Simulation summary

S (space group P41212), under an applied pressure of 4 GPa
functional: r²SCAN+D3(BJ)
crystal density: 2.715 g/cm^3
mean NN distance: 1.911 Å
shortest interatomic distance involving S: 1.911 Å
expt.: S (phase not stated) at ambient pressure: density = 2 g/cm³ (293 K, lower of two allotrope values)